Computed values

Q: What does PET-MAD-S 1.6 (machine-learned potential) give for Pb₇SiC₄ (space group P3m1)?
A: The E_f is 0.83 eV/atom.

Task: estimate the r2SCAN meta-GGA result for BeZnSe2 (space group Pmc21).
Answer: E_f -0.87 eV/atom

Q: What does DFT (PBEsol) give for CaY₃Al₈ (space group R3m)?
A: The E_f is -0.49 eV/atom.

Q: What does WC give for InGeTe₂ (space group Fd3̄m) (remark: doubtful: it includes the strain energy of another functional's geometry)?
A: The E_f is -0.20 eV/atom.

Task: estimate the TPSS result for CrPd9Ag2 (space group P4/mmm) (spins ferromagnetic) (remark: doubtful: it includes the strain energy of another functional's geometry).
Answer: E_f -0.04 eV/atom

Q: What does MACE-MPA-0 (machine-learned potential) give for Ti₂FeCu (space group P4/mmm)?
A: The E_f is -0.21 eV/atom.

Q: What does DFT (PBEsol) give for VFe₂Pd₆ (space group Fmmm) (remark: doubtful)?
A: The E_f is -0.18 eV/atom.

Task: estimate the HSE06 hybrid DFT result for Li₂MgZnN₂ (space group R3m) (remark: doubtful: it includes the strain energy of another functional's geometry).
Answer: E_f -0.49 eV/atom